First-principles data

Au3Co3Fe2 (space group Pmmm), at 4 GPa | PBE | distance from Fe to its farthest first-shell neighbor: 2.780 Å | (V − V0)/V0: -2.275 %
CoFeB (space group Ima2), -3% biaxial strain parallel to (001) | PBE | distance from Fe to its farthest first-shell neighbor: 2.734 Å | relative change in the (001) interplanar spacing: 2.627 %